Simulation summary

Within PET-MAD-S 1.6 (machine-learned potential), a neutral Xe interstitial in ScGaAl2Se6 (space group R3) (40-atom cell, from the pure elements) is found to have a defect formation energy of 5.28 eV.
H substituting for O in Cu2O (space group Pn-3m) (1 in 8) was studied in PBE (remark: doubtful), where its substitution energy E<sub>sub</sub> equals 2.82 eV.
Zr4Al2SbP (space group Pm) was studied in PET-MAD-S 1.6 (machine-learned potential), where its formation enthalpy equals -0.81 eV atom⁻¹.
Within LDA, an ultrathin sheet of MoSeTe (space group No. 156) (2 layers) (remark: doubtful) is found to have an E<sub>vac</sub> − E<sub>VBM</sub> of 5.52 eV.
A substitutional As impurity at the Se site (AsSe) (site 4 of 5) in HfSSe (space group No. 156) (20% As) was studied in SCAN, where its calculated occupied-unoccupied gap equals 0.000 eV.
Within PBE, the NiFe(11-20) surface (space group No. 166) (7.6 Å film) is found to have a mean nearest-neighbour distance of 2.425 Å, a slab thickness between the outermost nuclei of 6.208 Å and a shortest interatomic contact of 2.407 Å.
Within PBE+D3(BJ), SnGeS2Se2 (space group Pm) is found to have a formation enthalpy of -0.31 eV atom⁻¹.
Within r2SCAN, a neutral Al interstitial in wurtzite AlN (space group P63mc) (48-atom cell, N-rich) is found to have a defect formation energy of 13.48 eV.
A substitutional Sb impurity at the Cd site (SbCd) in CdZnS<sub>2</sub> (space group No. 36) (under -2% of biaxial strain in the (10-10) plane (on the ordered crystal's own axes), 12.5% Sb) was studied in PBEsol (remark: doubtful), where its total magnetization of the cell equals 0.408 Bohr magnetons and its maximum site-projected spin moment equals 0.096 Bohr magnetons.
Within revTPSS, ZrGeHf<sub>4</sub>O<sub>12</sub> (space group No. 23) is found to have an effective mass of electrons of 0.63 m_0.
Within r2SCAN, Na6ZnSe2S2 (space group Cmc21) is found to have an average S nearest-neighbor distance of 2.344 Å.
the zinc-blende mercury(II) selenide(110) surface (6.5 Å film) was studied in rSCAN, where its electron affinity equals 4.62 eV.